Computed values

Crystal  Case  Theory  Remark  Result
CCHCHCCCH2CC(ads) → CCHCHCCCHCC(ads) + H(ads) on the Ir(211) surface  -  r2SCAN+rVV10//rev-vdW-DF2  not checked against measurements  reaction energy at infinite separation of the adsorbed species -0.09 eV
the reaction Ru(CH2CCH2)* → Ru* + CH2CCH2* on Ru(0001)  -  optB88-vdW//rev-vdW-DF2  this method puts whole depositions too far uphill  reaction energy at infinite separation of the adsorbed species -0.10 eV
otherwise clean GaAs(111)A-2×2  reaction CH3* + H* → CH4(g) (recombinative desorption) at two bonded surface atoms (Ga-CH3 and As-H), 1.66 nm² cell  ωB97M-V//r2SCAN+rVV10  not checked against measurements  energy change of reaction, final state = separated products -0.42 eV; ΔE(ads. products), pre-desorption reaction energy -0.57 eV; desorption energy E_des (gaseous product) 0.16 eV
amorphous HfO2 with 6.7 OH per nm²  reaction O-[C4H12NSi]* + HfCl4 → O-HfCl3* + [C4H12NSi]Cl at a full inhibitor layer of bis(dimethylamino)dimethylsilane (bound by SiMe2(NMe2)2 + H* → SiC4H12N* + C2H7N; 1.7 per nm²), 1.19 nm² cell  ωB97M-V//r2SCAN+rVV10  not checked against measurements; one patch of a glass that a learned potential made  energy of the adsorbed products relative to the separated reactants -0.41 eV; net reaction energy with reactants and products at infinite separation 0.20 eV
bare tungsten(110)  reaction [I]* + MoCl5 → Cl* + [I]MoCl4* at a full inhibitor layer of iodoethane (bound by EtI → C2H4* + I* + ½ H2; 2.7 per nm²), 1.48 nm² cell  rev-vdW-DF2//r2SCAN+rVV10  not checked against measurements  energy of the adsorbed products relative to the separated reactants -1.02 eV; net reaction energy with reactants and products at infinite separation 1.14 eV
the reaction CH2NH* → CHNH* + H* on Si-terminated hexagonal MoSi2(10-11)  -  r2SCAN+rVV10//rev-vdW-DF2  not checked against measurements  reaction energy at infinite separation of the adsorbed species -0.06 eV
reaction SiCl* + H* → HCl* + Si* on Si-terminated ZrSi2(021) (axes c < a < b)  -  rev-vdW-DF2  not checked against measurements  reaction energy at infinite separation of the adsorbed species 1.60 eV
reaction Al(hfac)(CH3)2* → Al(CH3)2* + hfac* on Al-terminated θ-CuAl2(001)  hfac: hexafluoroacetylacetonate  optB88-vdW//rev-vdW-DF2  this method puts whole depositions too far uphill; the surface itself rearranges  reaction energy at infinite separation of the adsorbed species 0.39 eV
dissociation of adsorbed MoO into adsorbed Mo and O on Mo(111)  -  optB88-vdW//rev-vdW-DF2  this method puts whole depositions too far uphill  reaction energy at infinite separation of the adsorbed species 0.21 eV
the reaction Rh(Cp)* + H* → Rh* + CpH* on Rh(111)  -  optB88-vdW//rev-vdW-DF2  this method puts whole depositions too far uphill  reaction energy at infinite separation of the adsorbed species 0.68 eV
amorphous Si3N4 with 4.3 NH2 and 4.3 NH per nm²  reaction N-H* + AlEt3 → N-AlEt2* + C2H6 (AlEt3 = triethylaluminium), 1.16 nm² cell  optB88-vdW//r2SCAN+rVV10  not checked against measurements; its edge-sharing tetrahedra may be unusually reactive; one patch of a glass that a learned potential made; the slab has a lower form  energy of the adsorbed products relative to the separated reactants -2.00 eV; net reaction energy with reactants and products at infinite separation -1.71 eV; reaction energy from the separated reactants to the separated products, with the surface annealed -2.43 eV; desorption energy E_des of the gas-phase product 0.29 eV
the reaction Ir(CH2CHCH)(CO)3* → Ir(CO)3* + CH2CHCH* on Al/Ir-terminated IrAl(110)  -  r2SCAN+rVV10//rev-vdW-DF2  this method puts whole depositions too far uphill  reaction energy at infinite separation of the adsorbed species -0.29 eV
surface dissociation step N2H4* + * → NH2NH* + H* on Hf/N-terminated HfN(100)  -  r2SCAN+rVV10//rev-vdW-DF2  not checked against measurements; the program warned about an electronic state  reaction energy at infinite separation of the adsorbed species -1.02 eV
H/Co(0001) (θ = 1 ML, fcc hollows)  reaction HfCl4 → HfCl3* + Cl*, 0.84 nm² cell  r2SCAN+rVV10  not checked against measurements  energy of the adsorbed products relative to the separated reactants 0.10 eV
the reaction Nb(Cp)* + H* → Nb* + CpH* on Si-terminated NbSi2(10-12)  -  optB88-vdW//rev-vdW-DF2  this method puts whole depositions too far uphill; the surface itself rearranges  reaction energy at infinite separation of the adsorbed species 2.07 eV
formation of Ni(CH2CHCH2)* and cyclo[CCHCHCHCH]* from Ni(cyclo[CCHCHCHCH])(CH2CHCH2)* on the NiSi2(111) surface terminated by Si atoms  -  optB88-vdW//rev-vdW-DF2  this method puts whole depositions too far uphill  reaction energy at infinite separation of the adsorbed species -0.47 eV
CHCHCHO(ads) → CCHCHO(ads) + H(ads) on the Cu(111) surface  -  r2SCAN+rVV10//rev-vdW-DF2  not checked against measurements  reaction energy at infinite separation of the adsorbed species 0.29 eV
otherwise clean Si(001)-2×1 with one Ge atom at the nearest like top-layer site not bonded to the site  reaction SiH2* → SiH* + H* (decomposition of an adsorbed fragment; the group's H moves to a surface Si atom that is bonded to its site) bridging neighbouring atoms of two dimers in one row (Si and Si), 2.36 nm² cell  RPBE//r2SCAN+rVV10  not checked against measurements; the reference surface relaxed to a lower form  ΔE_rxn 0.00 eV; reaction energy for forming the product at the most favourable site found -0.43 eV
bare TiC(100)  reaction HfCl4 → HfCl3* + Cl*, 1.21 nm² cell  r2SCAN+rVV10  not checked against measurements  energy of the adsorbed products relative to the separated reactants -1.21 eV
amorphous SiO2 surface with an OH density of 4.1 nm⁻²  reaction O-H* + MoOCl4 → O-MoOCl3* + HCl at a full inhibitor layer of ethanol (bound by EtOH + OH* → C2H5O* + H2O; 3.4 per nm²), less one molecule per cell,, 1.45 nm² cell  r2SCAN+rVV10  not checked against measurements; one patch of a glass that a learned potential made; the separated products may be too high; the slab has a lower form  net reaction energy with reactants and products at infinite separation 0.01 eV
SiH2F2(ads) → SiHF2(ads) + H(ads) on Si-terminated PtSi(011) (axes b < a < c)  -  RPBE//rev-vdW-DF2  not checked against measurements  reaction energy at infinite separation of the adsorbed species -1.21 eV
hydroxylated m-ZrO2(-111) with 4.5 bridging OH/nm²  reaction C4H12NOSi* + H2 → C4H13NOSi + H* at a full inhibitor layer of bis(dimethylamino)dimethylsilane (bound by SiMe2(NMe2)2 + H* → SiC4H12N* + C2H7N; 2.3 per nm²), 1.33 nm² cell  HSE06-D3(BJ)//r2SCAN+rVV10  r2SCAN+rVV10 missed its lab check on layers' densities and losses  energy of the adsorbed products relative to the separated reactants 1.44 eV
reaction SiN(C(CH3)(NCH(CH3)2))(CH(CH3)2)* → iPr-amd* + Si* on Ni-terminated δ-Ni2Si(100) (axes b < a < c)  iPr-amd: N,N'-diisopropylacetamidinate  r2SCAN+rVV10//rev-vdW-DF2  not checked against measurements; the surface itself rearranges  reaction energy at infinite separation of the adsorbed species 0.26 eV
reaction Al(C2H5)2(EtCp)* → Al(C2H5)(EtCp)* + C2H5* on Al-terminated RuAl(100)  -  r2SCAN+rVV10//rev-vdW-DF2  this method puts whole depositions too far uphill  reaction energy at infinite separation of the adsorbed species 0.07 eV